DFT (r2SCAN) gives Fe7 Ga3 (#12) a net magnetic moment μ of 1.77 Bohr magnetons per atom.
DFT (r2SCAN) gives B4 Be2 Hf3 (#12) a net magnetic moment μ of 0.00 Bohr magnetons per atom.